Compound  Symmetry  System  Functional  Remark  Result
FeSi$_2$ (iron disilicide)  P4/mmm, No. 123  randomly distributed Fe_Si substitutional defects, 9% of Si sites or 6.2 defects per 100 total sites, initial magnetic moments parallel  PBEsol  -  rough share of the projected density of states at the Fermi level (on Fe) 94 %; rough share of the projected density of states at the Fermi level (on Si) 6 %
Mo$_5$Si$_3$ (pentamolybdenum trisilicide)  I4/mcm, No. 140  chemical (antisite) disorder, degree of long-range order η = 0.76, 1 for perfect order, 0 for a random alloy  r²SCAN on PBEsol geometries  -  rough share of the projected density of states at the Fermi level (on Si) 3 %; rough share of the projected density of states at the Fermi level (on Mo) 97 %
Al$_3$Ti (titanium trialuminide)  I4/mmm, No. 139  chemical (antisite) disorder, D0_22 phase, LRO parameter η = 0.00, 1 = fully ordered, 0 = fully disordered  r²SCAN on PBEsol geometries  a cell changed shape, which a film might not allow  rough share of the projected density of states at the Fermi level (on Ti) 82 %; rough share of the projected density of states at the Fermi level (on Al) 18 %
TiSi2  Fddd  randomly placed P atoms on Si sites, 6.2 per 100 lattice sites, or 9% of the Si sites  r²SCAN on PBEsol geometries  -  rough share of the projected density of states at the Fermi level (on Ti) 82 %; rough share of the projected density of states at the Fermi level (on Si) 16 %; rough share of the projected density of states at the Fermi level (on P) 2 %
CoSi2  Fm-3m  randomly placed interstitial H atoms, 12.1 per 100 lattice sites  r²SCAN on PBEsol geometries  not fully relaxed  rough share of the projected density of states at the Fermi level (on Co) 77 %; rough share of the projected density of states at the Fermi level (on Si) 23 %; rough share of the projected density of states at the Fermi level (on H) 0.0 %
HfN  Fm-3m  randomly placed Al atoms on Hf sites, 12.0 per 100 lattice sites, or 24% of the Hf sites  r²SCAN on PBEsol geometries  -  rough share of the projected density of states at the Fermi level (on Hf) 82 %; rough share of the projected density of states at the Fermi level (on N) 17 %; rough share of the projected density of states at the Fermi level (on Al) 1 %
Mo$_3$Si (trimolybdenum silicide)  Pm$\bar{3}$n, No. 223  randomly distributed Mo_Si substitutional defects, 3.1 defects per 100 lattice sites, i.e. 12% of the Si sublattice  r²SCAN on PBEsol geometries  -  rough share of the projected density of states at the Fermi level (on Si) 1 %; rough share of the projected density of states at the Fermi level (on Mo) 99 %
Ni$_2$Al$_3$  P$\bar{3}$m1, No. 164  randomly distributed Ni_Al substitutional defects, 12.0 defects per 100 lattice sites, i.e. 20% of the Al sublattice  r²SCAN on PBEsol geometries  -  rough share of the projected density of states at the Fermi level (on Al) 8 %; rough share of the projected density of states at the Fermi level (on Ni) 92 %
NiSi$_2$ (nickel disilicide)  Fm$\bar{3}$m, No. 225  random distribution of interstitial oxygen, 12.1 for every 100 atomic sites of the perfect crystal  r²SCAN on PBEsol geometries  many defects may have changed form on relaxing; not fully relaxed  rough share of the projected density of states at the Fermi level (on Ni) 65 %; rough share of the projected density of states at the Fermi level (on Si) 31 %; rough share of the projected density of states at the Fermi level (on O) 4 %
RuAl (ruthenium monoaluminide)  Pm$\bar{3}$m, No. 221  random distribution of interstitial carbon, 6.1 for every 100 atomic sites of the perfect crystal  r²SCAN on PBEsol geometries  -  rough share of the projected density of states at the Fermi level (on Ru) 98 %; rough share of the projected density of states at the Fermi level (on Al) 1 %; rough share of the projected density of states at the Fermi level (on C) 2 %
OsAl  Pm$\bar{3}$m, No. 221  chemical (antisite) disorder, degree of long-range order η = 0.00, 1 for perfect order, 0 for a random alloy  r²SCAN on PBEsol geometries  run without spin, though such a defect may be magnetic; the lattice partly rebuilt itself on relaxing; a cell changed shape, which a film might not allow  rough share of the projected density of states at the Fermi level (on Al) 3 %; rough share of the projected density of states at the Fermi level (on Os) 97 %
amorphous Rh65O35  -  melt-quenched  r²SCAN on PBEsol geometries  a learned potential made the glass  rough share of the projected density of states at the Fermi level (on Rh) 92 %; rough share of the projected density of states at the Fermi level (on O) 8 %
NiAl (nickel monoaluminide)  Pm$\bar{3}$m, No. 221  random vacancies on the Ni sublattice, 2.8 defects per 100 lattice sites, i.e. 6% of the Ni sublattice  r²SCAN on PBEsol geometries  -  rough share of the projected density of states at the Fermi level (on Ni) 91 %; rough share of the projected density of states at the Fermi level (on Al) 9 %
IrSi (iridium monosilicide)  Pnma, No. 62  random vacancies on the Ir sublattice, 6.0 defects per 100 lattice sites, i.e. 12% of the Ir sublattice  r²SCAN on PBEsol geometries  -  rough share of the projected density of states at the Fermi level (on Si) 11 %; rough share of the projected density of states at the Fermi level (on Ir) 89 %
V$_3$Si (amorphous)  -  from a melt-quench simulation  r²SCAN on PBEsol geometries  a learned potential made the glass  rough share of the projected density of states at the Fermi level (on V) 99 %; rough share of the projected density of states at the Fermi level (on Si) 1 %
amorphous Mo48Si12C40  -  melt-quenched  r²SCAN on PBEsol geometries  some light atoms bonded to each other; a learned potential made the glass  rough share of the projected density of states at the Fermi level (on Mo) 90 %; rough share of the projected density of states at the Fermi level (on Si) 2 %; rough share of the projected density of states at the Fermi level (on C) 8 %
TiSi (titanium monosilicide)  Pnma, No. 62  randomly distributed Si_Ti substitutional defects, 3.1 defects per 100 lattice sites, i.e. 6% of the Ti sublattice  r²SCAN on PBEsol geometries  -  rough share of the projected density of states at the Fermi level (on Ti) 89 %; rough share of the projected density of states at the Fermi level (on Si) 11 %
Al$_2$Lu  Fd$\bar{3}$m, No. 227  chemical (antisite) disorder, degree of long-range order η = 0.01, 1 for perfect order, 0 for a random alloy  r²SCAN on PBEsol geometries  the lattice partly rebuilt itself on relaxing; a cell changed shape, which a film might not allow  rough share of the projected density of states at the Fermi level (on Lu) 79 %; rough share of the projected density of states at the Fermi level (on Al) 21 %
RhAl (rhodium aluminide)  Pm$\bar{3}$m, No. 221  random vacancies on the Rh sublattice, 2.8 defects per 100 lattice sites, i.e. 6% of the Rh sublattice  r²SCAN on PBEsol geometries  -  rough share of the projected density of states at the Fermi level (on Rh) 94 %; rough share of the projected density of states at the Fermi level (on Al) 6 %
WC (tungsten monocarbide)  P$\bar{6}$m2, No. 187  random vacancies on the W sublattice, 5.9 defects per 100 lattice sites, i.e. 12% of the W sublattice  r²SCAN on PBEsol geometries  some light atoms bonded to each other  rough share of the projected density of states at the Fermi level (on W) 80 %; rough share of the projected density of states at the Fermi level (on C) 20 %
WSi$_2$ (tungsten silicide)  I4/mmm, No. 139  randomly distributed Ge_Si substitutional defects, 5.8 defects per 100 lattice sites, i.e. 9% of the Si sublattice  r²SCAN on PBEsol geometries  -  rough share of the projected density of states at the Fermi level (on W) 82 %; rough share of the projected density of states at the Fermi level (on Si) 15 %; rough share of the projected density of states at the Fermi level (on Ge) 2 %
NbSi$_2$ (niobium disilicide)  P6$_2$22, No. 180  randomly distributed Nb_Si substitutional defects, 12.2 defects per 100 lattice sites, i.e. 18% of the Si sublattice  r²SCAN on PBEsol geometries  -  rough share of the projected density of states at the Fermi level (on Nb) 89 %; rough share of the projected density of states at the Fermi level (on Si) 11 %
TaC  Fm-3m  randomly placed S atoms on C sites, 12.0 per 100 lattice sites, or 24% of the C sites  r²SCAN on PBEsol geometries  -  rough share of the projected density of states at the Fermi level (on Ta) 88 %; rough share of the projected density of states at the Fermi level (on C) 9 %; rough share of the projected density of states at the Fermi level (on S) 3 %
TiN  Fm-3m  randomly placed O atoms on N sites, 12.0 per 100 lattice sites, or 24% of the N sites  r²SCAN on PBEsol geometries  -  rough share of the projected density of states at the Fermi level (on Ti) 90 %; rough share of the projected density of states at the Fermi level (on N) 7 %; rough share of the projected density of states at the Fermi level (on O) 3 %